Simulation summary

compound  symmetry  theory  result
CdPb2Se3  P-3m1  HISS+SOC  cell volume per atom 26.7 Å³ per atom
K2PdBr4  I4/mmm  HSE  highest zone-center phonon frequency of the computed cell 251.4 cm-1